Computed values

Formula & System & Functional & Remark & Activation barrier (from the adsorbed state) [eV] \\
\hline
a-Al2O3 slab with 7.2 surface OH per nm² & reaction O-H* + Ta(NMe2)5 → O-Ta(NMe2)4* + HNMe2 (Ta(NMe2)5 = pentakis(dimethylamido)tantalum), A = 1.11 nm² per cell & optB88-vdW//r²SCAN+rVV10 & r2SCAN+rVV10 missed its lab check on barriers; crowded by its periodic images; includes a rearrangement of the surface; one patch of a glass that a learned potential made; other bonds change too; the slab has a lower form & 0.38 \\